DFT results

Ba$_{2}$SrSTeSe (Pm) by GLLB-SC (remark: doubtful) => mean electron effective mass 0.43 electron masses
KTlCdSiS$_{4}$ (I222) by mBJ (remark: doubtful) => mean electron effective mass 0.90 electron masses
AgCuF$_{6}$ (R$\bar{3}$) by r2SCAN (remark: doubtful) => mean electron effective mass 2.15 electron masses
Ca$_{2}$CdPAs (Cmc2$_{1}$) by r2SCAN => mean electron effective mass 0.20 electron masses
CsPdC$_{2}$N$_{2}$Br (I4/mmm) by PBEsol (remark: doubtful) => mean electron effective mass 0.94 electron masses
Na$_{2}$Li$_{2}$SrP$_{2}$ (R$\bar{3}$m) by PBEsol => mean electron effective mass 0.39 electron masses
K2PbW2O8 (R-3m) by HSE06 => mean electron effective mass 1.45 electron masses
SrCaCr$_{2}$O$_{8}$ (I$\bar{4}$m2) by r2SCAN+rVV10 => mean electron effective mass 1.37 electron masses
BiAsSe$_{3}$ (R3m) by r2SCAN+rVV10 => mean electron effective mass 0.21 electron masses
Sn$_{4}$GeSSe$_{9}$ (Cm) by r2SCAN+D3(BJ)+SOC (remark: doubtful) => mean electron effective mass 0.44 electron masses
Sb$_{6}$SSe$_{3}$Te$_{5}$ (Cm) by OFR2 (remark: doubtful: the gap is so narrow that the bands may be inverted) => mean electron effective mass 0.18 electron masses
Mg$_{2}$V$_{2}$O$_{7}$ (C2/m) by r2SCAN (remark: doubtful) => mean electron effective mass 2.30 electron masses
Zr$_{3}$Pd$_{4}$P$_{2}$As$_{2}$ (I$\bar{4}$2m) by r2SCAN => mean electron effective mass 0.50 electron masses
SrCaCdP2 (Cmc21) by PBEsol => mean electron effective mass 0.36 electron masses
Ga$_{2}$GeSe (I$\bar{4}$2d) by PBEsol => mean electron effective mass 0.02 electron masses
MgI2 (P3m1) by HSE06+D3 => mean electron effective mass 0.52 electron masses